Crystal & Case & Method & Remark & Q_Bader of Ru (ground state) [e] & Bader charge on core-ionised Ru, counting the hole's positive charge [e] \\
\hline
adsorbate-free Ru(0001) & surface Ru atom (bonded to 9 Ru, and to Cl of the adsorbate; level with the adsorbate-free surface's top heavy atom; one of 4 alike) beside reacted SiMe2Cl2 (split into C2H6ClSi (on Ru) and Cl (on Ru)), coverage 0.99 per nm² & r2SCAN on r2SCAN+rVV10 geometries & other products may be lower & 0.09 & -0.19 \\